Simulation summary

Formula & Case & Method & Remark & Result \\
\hline
gaseous SiF(OMe) & name: fluoro(methoxo)silicon & G0W0@ωB97X-D3(BJ)//ωB97X-D3(BJ) & not checked against measurements & binding energy of occupied level 10, counted from the highest, with levels of like energy grouped 23.2 eV; binding energy of occupied level 11, counted from the highest, with levels of like energy grouped 31.7 eV; binding energy of occupied level 12, counted from the highest, with levels of like energy grouped 36.8 eV \\
one N atom on freestanding graphene with a single-ring hole passivated by 6 H atoms, one on each rim atom & - & HSE06-D3(BJ) on r2SCAN+rVV10 geometries & barely checked against measurements; a lower state that displaces an atom of the sheet isn't counted & atomic binding energy at the strongest binding site (free-atom reference, exothermic positive) 1.30 eV; adsorption energy referenced to ½ N$_{2}$, at the deepest site 3.57 eV; change in adsorption energy from the pristine sheet to the deepest site, negative if more strongly bound -0.89 eV \\